Calculated properties

According to DFT (PBEsol), Mg2Ru3In (space group Cmmm) has an electronic DOS in a window of about ±0.2 eV centered on the Fermi energy of 1.367 states/eV per atom.
At the LAK level, L12 Pt3Ag (+1.6% strain along the [001] axis, no transverse cell relaxation) (remark: doubtful) shows an electronic DOS in a window of about ±0.2 eV centered on the Fermi energy of 0.962 states/eV per atom.
According to DFT (r2SCAN), Sc2N (space group R-3m) has an electronic DOS in a window of about ±0.2 eV centered on the Fermi energy of 0.768 states/eV per atom, an orientationally averaged unscreened plasma frequency of 2.902 eV, an in-plane Drude plasma frequency of 3.345 eV, a free-carrier plasma energy in the c direction of 1.698 eV, a ρ × λ (directional average) of 16.19 10⁻¹⁶ Ω m² and an in-plane ρλ product of 12.32 10⁻¹⁶ Ω m².
According to hybrid DFT (HSE06), NbAu3 (space group P4/nmm) has an electronic DOS in a window of about ±0.2 eV centered on the Fermi energy of 0.471 states/eV per atom.
At the hybrid DFT (HSE06) level, NiRu3Co4 (space group C222) shows an electronic DOS in a window of about ±0.2 eV centered on the Fermi energy of 0.430 states/eV per atom, a spin polarisation near the Fermi level of -13.80 % and a maximum spin magnetic moment on a single atom of 2.274 μ_B.
At the DFT (r2SCAN) level, Ti4AuInN2 (space group P-6m2) shows an electronic DOS in a window of about ±0.2 eV centered on the Fermi energy of 0.519 states/eV per atom.
According to rev-vdW-DF2, Co2GaGe (space group Fm-3m) ((001) biaxial strain, ε = +3%) has an electronic DOS in a window of about ±0.2 eV centered on the Fermi energy of 0.506 states/eV per atom, a Fermi velocity averaged over the Fermi surface of 3.755 10⁵ m/s, a spin polarisation near the Fermi level of 19.23 %, a maximum spin magnetic moment on a single atom of 0.636 μ_B, an energy difference ΔE with respect to the unstrained lattice of 14.70 meV per atom and a mean in-plane stress σ∥ (positive = tensile) of 6.525 GPa.
At the DFT (r2SCAN) level, Lu2FeZnO6 (space group R-3) shows an electronic DOS in a window of about ±0.2 eV centered on the Fermi energy of 0.183 states/eV per atom, a spin polarisation near the Fermi level of 100 % and a maximum spin magnetic moment on a single atom of 3.446 μ_B.
According to hybrid DFT (HSE06), TiCoSi (space group P-62m) (uniaxial [11-20] strain of +2.4%) has an electronic DOS in a window of about ±0.2 eV centered on the Fermi energy of 0.381 states/eV per atom, an energy difference ΔE with respect to the unstrained lattice of 6.577 meV per atom and a σ_uniaxial (tensile > 0) of 6.786 GPa.
According to DFT (PBEsol), NiAs-type SnCu ((0001) biaxial strain, ε = +2%) has an electronic DOS in a window of about ±0.2 eV centered on the Fermi energy of 0.332 states/eV per atom, a Fermi velocity averaged over the Fermi surface of 11.71 10⁵ m/s and a mean in-plane stress σ∥ (positive = tensile) of 3.359 GPa.
At the r²SCAN+SOC level, Pb5Si3 (space group Pm) shows an electronic DOS in a window of about ±0.2 eV centered on the Fermi energy of 0.175 states/eV per atom.
According to SCAN, As2O2Se (space group I4/mmm) has an electronic DOS in a window of about ±0.2 eV centered on the Fermi energy of 0.037 states/eV per atom.
At the TM level, Ti2CuAg3 (space group P-6m2) ((11-20) biaxial strain, ε = +1.5%) (remark: doubtful: the cell isn't fully relaxed) shows an electronic DOS in a window of about ±0.2 eV centered on the Fermi energy of 0.776 states/eV per atom, an energy difference ΔE with respect to the unstrained lattice of 4.569 meV per atom and a mean in-plane stress σ∥ (positive = tensile) of 3.319 GPa.
At the optB88-vdW level, 3R-NbSe2 (space group R3m) (uniaxial [11-20] strain of -1.5%) shows an electronic DOS in a window of about ±0.2 eV centered on the Fermi energy of 0.967 states/eV per atom, a Fermi velocity averaged over the Fermi surface of 2.225 10⁵ m/s, an energy difference ΔE with respect to the unstrained lattice of 1.981 meV per atom and a σ_uniaxial (tensile > 0) of -1.896 GPa.
At the TM level, CaMgSb (space group I4/mmm) shows an electronic DOS in a window of about ±0.2 eV centered on the Fermi energy of 0.257 states/eV per atom.
According to DFT (r2SCAN), ZrZnGe2 (space group P4/nmm) (remark: doubtful) has an electronic DOS in a window of about ±0.2 eV centered on the Fermi energy of 0.175 states/eV per atom.
According to HSE12, Mo2CGe (space group R3m) (keeping the V2CGe lattice) has an electronic DOS in a window of about ±0.2 eV centered on the Fermi energy of 0.392 states/eV per atom and a Fermi velocity averaged over the Fermi surface of 6.549 10⁵ m/s.
According to DFT (PBEsol), Ba2Zn2SiIn (space group P-6m2) has an electronic DOS in a window of about ±0.2 eV centered on the Fermi energy of 0.564 states/eV per atom, a shear modulus (VRH average) of 19.73 GPa, a VRH-averaged elastic modulus E of 50.88 GPa, an elastic stiffness constant C11 of 72.06 GPa, an elastic stiffness constant C12 of 39.22 GPa and an elastic stiffness constant C13 of 21.23 GPa.
At the DFT (r2SCAN) level, Ti2HfNi (space group P4/mmm) shows an electronic DOS in a window of about ±0.2 eV centered on the Fermi energy of 0.988 states/eV per atom, a Fermi velocity averaged over the Fermi surface of 2.539 10⁵ m/s, an orientationally averaged unscreened plasma frequency of 3.568 eV, an in-plane Drude plasma frequency of 3.751 eV, a free-carrier plasma energy in the c direction of 3.172 eV and a ρ × λ (directional average) of 12.14 10⁻¹⁶ Ω m².
According to HSEsol+SOC, Ti3In (space group P4/mmm) has an electronic DOS in a window of about ±0.2 eV centered on the Fermi energy of 0.582 states/eV per atom and a Fermi velocity averaged over the Fermi surface of 3.871 10⁵ m/s.
At the r²SCAN+D3(BJ)-ATM level, Au2ZnSnTe4 (space group I-42m) shows an electronic DOS in a window of about ±0.2 eV centered on the Fermi energy of 0.112 states/eV per atom.
At the DFT (r2SCAN) level, PtPdZn (space group I4mm) shows an electronic DOS in a window of about ±0.2 eV centered on the Fermi energy of 0.343 states/eV per atom, a Fermi velocity averaged over the Fermi surface of 8.745 10⁵ m/s, an orientationally averaged unscreened plasma frequency of 7.039 eV, an in-plane Drude plasma frequency of 7.276 eV, a free-carrier plasma energy in the c direction of 6.541 eV and a ρ × λ (directional average) of 9.057 10⁻¹⁶ Ω m².
At the rSCAN level, CaMgAg4 (space group F-43m) shows an electronic DOS in a window of about ±0.2 eV centered on the Fermi energy of 0.476 states/eV per atom.
At the DFT (r2SCAN) level, Nb5Pd (space group Cmmm) (+2% biaxial strain in the (010) plane, other dimensions held) shows an electronic DOS in a window of about ±0.2 eV centered on the Fermi energy of 0.881 states/eV per atom, an energy difference ΔE with respect to the unstrained lattice of 17.00 meV per atom and a mean in-plane stress σ∥ (positive = tensile) of 7.343 GPa.
At the DFT (r2SCAN) level, CaGe2Zn2 (space group I4/mmm) shows an electronic DOS in a window of about ±0.2 eV centered on the Fermi energy of 0.235 states/eV per atom, an orientationally averaged unscreened plasma frequency of 4.049 eV, an in-plane Drude plasma frequency of 4.282 eV, a free-carrier plasma energy in the c direction of 3.539 eV, a ρ × λ (directional average) of 23.76 10⁻¹⁶ Ω m² and an in-plane ρλ product of 22.24 10⁻¹⁶ Ω m².
According to mBEEF, GeSn9 (space group R3m) has an electronic DOS in a window of about ±0.2 eV centered on the Fermi energy of 0.057 states/eV per atom.
According to DFT (r2SCAN), Rh2Ga2Ge (space group P-3m1) has an electronic DOS in a window of about ±0.2 eV centered on the Fermi energy of 0.463 states/eV per atom.
At the DFT-LDA level, Ca2CuO3 (space group Immm) shows an electronic DOS in a window of about ±0.2 eV centered on the Fermi energy of 0.118 states/eV per atom.
According to DFT (PBEsol), Nb4CuGaC2 (space group P-6m2) has an electronic DOS in a window of about ±0.2 eV centered on the Fermi energy of 0.424 states/eV per atom, a shear modulus (VRH average) of 102.3 GPa, a VRH-averaged elastic modulus E of 261.1 GPa, an elastic stiffness constant C11 of 338.4 GPa, an elastic stiffness constant C12 of 131.9 GPa and an elastic stiffness constant C13 of 132.6 GPa.
At the hybrid DFT (HSE06) level, Ti3GaC (space group Cmcm) shows an electronic DOS in a window of about ±0.2 eV centered on the Fermi energy of 0.458 states/eV per atom, a shear modulus (VRH average) of 123.9 GPa, a VRH-averaged elastic modulus E of 296.8 GPa, a νH of 0.198, a polycrystalline P-wave velocity of 7.815 km s⁻¹ and a transverse sound velocity vt of the polycrystalline aggregate of 4.798 km s⁻¹.
According to DFT (r2SCAN), RuPdAlGa (space group Pmmm) has an electronic DOS in a window of about ±0.2 eV centered on the Fermi energy of 0.273 states/eV per atom, a Fermi velocity averaged over the Fermi surface of 5.920 10⁵ m/s, an orientationally averaged unscreened plasma frequency of 4.956 eV and a ρ × λ (directional average) of 16.55 10⁻¹⁶ Ω m².
At the OFR2 level, Mo6PtGa (space group Pm-3) (remark: doubtful) shows an electronic DOS in a window of about ±0.2 eV centered on the Fermi energy of 0.689 states/eV per atom.